We ran LDA on PBEsol geometries on a random distribution of Zr on the Sc sublattice of cubic scandium trialuminide (Al3Sc) (space group Pm-3m) (5.8 per 100 lattice sites, or 23% of the Sc sites) and found that its DOS at E_F is 0.33 states/(eV atom).
We ran LDA on PBEsol geometries on randomly placed Ga atoms on W sites in W (space group Im-3m) (12.0 per 100 lattice sites) and found that its DOS at E_F is 0.48 states/(eV atom).
We ran LDA on PBEsol geometries on randomly placed Cu atoms on Al sites in Al (space group Fm-3m) (25.0 per 100 lattice sites) and found that its DOS at E_F is 0.34 states/(eV atom).
When randomly placed Ir atoms on Ni sites in NiAl (space group Pm-3m) (2.8 per 100 lattice sites, or 6% of the Ni sites) is calculated with LDA on PBEsol geometries, the DOS at E_F is 0.41 states/(eV atom).
When antisite disorder in CoSi2 (space group Fm-3m) (long-range order parameter 0.74, where 1 is ordered and 0 random, begun with parallel moments) is calculated with r2SCAN on PBEsol geometries (remark: not fully relaxed; this functional tends to overestimate metals' moments), the DOS at E_F is 0.33 states/(eV atom) and the per-atom energy increase over the pristine crystal is 0.199 eV/atom.
We ran PBEsol on a random distribution of Ti on the Al sublattice of cubic IrAl (space group Pm-3m) (6.1 per 100 lattice sites, or 12% of the Al sites) (remark: a cell changed shape, which a film might not allow) and found that its DOS at E_F is 0.29 states/(eV atom).
When a freestanding (110) thin film (t = 1.84 nm) of cubic cobalt metal (Co) (space group Fm-3m) (15 atomic layers) is calculated with PBEsol (remark: a lower magnetic state may have been missed), the DOS at E_F is 1.16 states/(eV atom).
We ran LDA on PBEsol geometries on a random distribution of Pt on the Cu sublattice of tetragonal copper dialuminide (CuAl2) (space group I4/mcm) (2.9 per 100 lattice sites, or 9% of the Cu sites) and found that its DOS at E_F is 0.34 states/(eV atom).
When anti-site disordering in hexagonal Zr4Al3 (space group P6/mmm) (long-range order parameter 0.01, where 1 is ordered and 0 random) is calculated with LDA on PBEsol geometries (remark: the lattice partly rebuilt itself on relaxing; a cell changed shape, which a film might not allow), the DOS at E_F is 0.84 states/(eV atom) and the per-atom energy increase over the pristine crystal is 0.243 eV/atom.
We ran LDA on PBEsol geometries on a random distribution of Rh on the Mo sublattice of cubic molybdenum (Mo) (space group Im-3m) (3.0 per 100 lattice sites) and found that its DOS at E_F is 0.68 states/(eV atom).
When a freestanding [10-10]-oriented nanowire, 0.65 nm in diameter, of trigonal Pt2Al3 (space group P-3m1) (15 atoms per repeat, as Al9Pt6) is calculated with PBEsol + non-self-consistent spin-orbit coupling on rescaled r2SCAN geometries (remark: partly reconstructed from the ideal cut), the DOS at E_F is 0.480 states/(eV atom).
When structurally amorphous W72N18O10 (melt-quenched) is calculated with r2SCAN on PBEsol geometries (remark: a learned potential made the glass), the DOS at E_F is 0.50 states/(eV atom).
We ran PBEsol on a random distribution of Hf on the Al sublattice of cubic ruthenium monoaluminide (RuAl) (space group Pm-3m) (2.8 per 100 lattice sites, or 6% of the Al sites) and found that its DOS at E_F is 0.80 states/(eV atom).
When a freestanding [110]-oriented nanowire, 0.92 nm in diameter, of tetragonal diplatinum silicide (Pt2Si) (space group I4/mmm) (24 atoms per repeat, as Pt16Si8) is calculated with r2SCAN, the electronic DOS per atom at the Fermi energy (smearing applied, Fermi energy in the bandgap) is 0.127 states/(eV atom).
We ran PBEsol + non-self-consistent spin-orbit coupling on rescaled r2SCAN geometries on a freestanding (111) thin film (t = 0.43 nm) of cubic OsAl (space group Pm-3m) (5 atomic layers, both faces Al-terminated) (remark: functionals differ widely on its moments) and found that its DOS at E_F is 0.845 states/(eV atom).
When a free-standing 0.8 nm thick (111) film of Ni (space group Fm-3m) (4 atomic layers) is calculated with r2SCAN on rescaled PBEsol geometries, the DOS at E_F is 1.04 states/(eV atom).